Computed values

compound & symmetry & system & method & volume per atom [Å³ per atom] \\
\hline
AuWSe3 & P21/m & - & r2SCAN+rVV10 & 23.2 \\
hexagonal FeRhGe & P-62m & - & DFT-r2SCAN & 14.1 \\
monoclinic Zr4Sb2O11 & C2/c & - & DFT-r2SCAN & 13.1 \\
monoclinic GeMo2O7 & P2_1/c & - & r2SCAN+rVV10 & 10.8 \\
Fe6GaH & R-3 & - & DFT-PBEsol & 10.1 \\
triclinic In2W2O5 & P-1 & - & DFT-r2SCAN & 16.1 \\
trigonal PdCu2Bi & P3 & - & r2SCAN+rVV10 & 17.0 \\
NbWS5 & P1 & - & r2SCAN+rVV10 & 19.5 \\
monoclinic CuMgAlTe3 & P2_1/c & - & r2SCAN+rVV10 & 26.7 \\
rhombohedral Cu3Zn3In & R-3m & - & DFT-r2SCAN & 14.9 \\
orthorhombic Zr2GeO2 & Cmcm & - & DFT-r2SCAN & 14.4 \\
monoclinic Sr2WO4S & P2/c & - & DFT-r2SCAN & 19.5 \\
orthorhombic Li3Mg2OsO6 & Fddd & - & DFT-HSE06 & 9.0 \\
tetragonal FeGa2Al & P4_2nm & - & DFT-r2SCAN & 15.4 \\
triclinic CrRuF8 & P-1 & - & r2SCAN+U+rVV10 & 12.6 \\
tetragonal In2WO7 & I4/m & - & r2SCAN+rVV10 & 13.8 \\
rhombohedral YCoCdZn3 & R3m & - & DFT-r2SCAN & 16.2 \\
Hf2Ti2Mn6BeSi & P-3m1 & - & DFT-r2SCAN & 14.6 \\
orthorhombic Bi2CdHfS6 & Pbcn & spin-unpolarized & r2SCAN+rVV10 & 23.1 \\
rhombohedral BiNi4O8 & R-3m & - & DFT-r2SCAN & 12.2 \\
Sc2ZrO5 & Cc & - & DFT-r2SCAN & 12.4 \\
VCr3Ni3 & Cm & - & DFT-r2SCAN & 11.8 \\
monoclinic Na8CdIn6TiS16 & P2/m & - & DFT-HSE06 & 20.8 \\
triclinic Bi3NbO5 & P-1 & - & r2SCAN+rVV10 & 17.5 \\
orthorhombic Ti3Ru2Ir3Si2O20 & Cmmm & - & r2SCAN+U & 9.9 \\
monoclinic MgZn3S4 & C2 & - & DFT-r2SCAN & 17.8 \\
monoclinic KCoPO4·H2O & Pc & - & r2SCAN+U & 11.0 \\
hexagonal La2Be2GeSi & P6_3mc & - & DFT-PBEsol & 19.9 \\
tetragonal LiZnAs & P4/nmm & - & DFT-r2SCAN & 17.4 \\
triclinic Na3TbHfO5 & P-1 & - & DFT-r2SCAN & 13.0 \\
Y2SnSe4 & C2/m & - & r2SCAN+rVV10 & 29.0 \\
rhombohedral NiSi3 & R-3m & - & DFT-r2SCAN & 14.9 \\